- KSmP2S7 in P21/c: r2SCAN shifted to the HSE06 gap index of refraction at 6° to the a-axis for a wavelength of 589 nm 2.24, refractive index along the b axis at 589 nm 2.30, n(589 nm) nearly ⊥ ab 2.37
- VTl2F6 in No. 71: r2SCAN+U shifted to the HSE06 gap refractive index along the a axis at 589 nm 1.74, refractive index along the b axis at 589 nm 1.77, n (E ∥ c, λ = 589 nm) 1.73
- ScCuRbCl6 in No. 5: r2SCAN+rVV10 shifted to the HSE06 gap n at 589 nm along the indicatrix axis 41° from the crystallographic c axis 1.67, index of refraction at 47° to the a-axis for a wavelength of 589 nm 1.78, refractive index along the b axis at 589 nm 1.80
- V2Bi4O11 in No. 8: r2SCAN shifted to the HSE06 gap+SOC refractive index along the b axis at 589 nm 2.37, n at 589 nm along the indicatrix axis 27° from the crystallographic c axis 2.38, index of refraction at 39° to the a-axis for a wavelength of 589 nm 2.39 [experiment: Bi2VO5.5 (alloy): refractive index = 2.42 (visible range, exact wavelength not stated; sol-gel film annealed at 650 C, spectroscopic ellipsometry)]
- PdCoMgO4 in No. 74: r2SCAN+U shifted to the HSE06 gap refractive index along the a axis at 589 nm 2.65, refractive index along the b axis at 589 nm 2.85, n (E ∥ c, λ = 589 nm) 3.07
- PdSe2Cl2 in C2/m: r2SCAN+rVV10 shifted to the HSE06 gap refractive index along the b axis at 589 nm 2.81, n at 589 nm along the indicatrix axis 7° from the crystallographic c axis 3.03, n(589 nm) nearly ⊥ bc 3.34
- SnGeO3 in R-3: r2SCAN+rVV10 shifted to the HSE06 gap refractive index perpendicular to the c axis at 589 nm 2.20, n (E ∥ c, λ = 589 nm) 2.10
- RhK2Br5 in No. 63: r2SCAN+rVV10 shifted to the HSE06 gap refractive index along the a axis at 589 nm 2.14, refractive index along the b axis at 589 nm 2.17, n (E ∥ c, λ = 589 nm) 3.02